[ωB97M-V/SMD//B3LYP-D4] hydrolysis of the Y–O bond in the Y2O3 cluster model Y(OH)2(H2O)-OY(OH)2(H2O) by H2O in aqueous solution, hydrolysis pathway, in pure water, 3 extra water molecules treated explicitly (remark: this method missed its lab check; includes the metal's uptake of water; the metal may hold too few waters; forms with a further bridge, which can be much lower, were left out): electronic energy of the transition state relative to the separated reactants (Y-O breaks) = -108.2 kJ/mol, electronic energy of the product complex relative to the separated reactants = -106.5 kJ/mol